r²SCAN on r²SCAN+rVV10 geometries predicts that a C atom (bonded to H and C, and to 2 Ru of the surface) of intact adsorbed C2H2 on ruthenium (0001) bearing a complete H adlayer in the fcc positions (coverage 0.99 per nm²) (remark: at best metastable, as a reacted form is lower; a bond of the surface opens) has a Bader charge of C (ground state) of -0.18 e, a Bader charge of C (with the core hole, counting its charge) of -1.13 e and an adsorbate's gain of Bader electrons with the core hole (which overstates the charge transfer) of 0.96.
r²SCAN on r²SCAN+rVV10 geometries gives a C atom (in a molecule with no bond to the surface; bonded to 2 H, N and C; one of 2 alike) of intact adsorbed HNEt2 on α-cristobalite SiO2(101) with 4.9 single silanols per nm² (coverage 0.61 per nm²) (remark: at best metastable, as a reacted form is lower) a Bader charge of C (ground state) of 0.42 e, a Bader charge of C (with the core hole, counting its charge) of -0.74 e and an adsorbate's gain of Bader electrons with the core hole (which overstates the charge transfer) of 0.07.
r²SCAN on r²SCAN+rVV10 geometries predicts that a C atom (in CH3; bonded to 3 H, and to Si of the surface) of reacted SiMe3Cl (split into C2H6ClSi (on C and Si) and CH3 (on Si)) on bare 4H-SiC(11-20) (coverage 0.93 per nm²) (remark: other products may be lower) has a Bader charge of C (ground state) of -0.73 e, a Bader charge of C (with the core hole, counting its charge) of -1.46 e and an adsorbate's gain of Bader electrons with the core hole (which overstates the charge transfer) of 0.24.
r²SCAN on r²SCAN+rVV10 geometries gives a C atom (bonded to 3 H and N; one of 4 alike) of intact adsorbed W(NtBu)2(NMe2)2 on uncovered (111) face of iridium (coverage 0.63 per nm²) a Bader charge of C (ground state) of 0.33 e, a Bader charge of C (with the core hole, counting its charge) of -0.80 e, an adsorbate's gain of Bader electrons with the core hole (which overstates the charge transfer) of 0.55 and a range of the initial-state C 1s shifts over the like atoms (highest less lowest) of 0.24 eV.